Calculated properties

We ran r²SCAN on Mg3Rh (P-1) and found that its net magnetic moment is 0.0 μB/atom. We ran r2SCAN+U on CoCrLu<sub>2</sub>O<sub>6</sub> (P2<sub>1</sub>/c) and found that its net magnetic moment is 0.3 μB/atom. When Ac<sub>2</sub>Rb<sub>2</sub>S<sub>3</sub>Se (P3m1) is calculated with r2SCAN+rVV10, the net magnetic moment is 0.0 μB/atom. When Cu2Mg2O5 (P-1) is calculated with r2SCAN+rVV10, the net magnetic moment is 0.0 μB/atom.